compound	space group	case	functional	remark	result
K2Li8NbO10Ta	No. 1	+0.8% biaxial strain in the (010) plane	DFT (LDA)	-	orientationally averaged effective hole mass (harmonic average) 2.156 m0; total energy per atom referenced to zero strain 0.663 meV atom⁻¹; mean in-plane stress (negative in compression) 1.487 GPa
BrFRb2	No. 127	-	PET-OMAD-S (machine-learned potential)	-	atomic volume 29.7 Å³ per atom
CuO2Sn	-	nanosheet	DFT (LDA)	doubtful	electron work function 5.21 eV
CuGaO2	P3m1	at 4 GPa	DFT-PBE	-	Fermi-surface average of vF 1.245 10⁵ m/s; DOS spin polarization near EF -23.14 %; maximum local spin moment 0.105 μ_B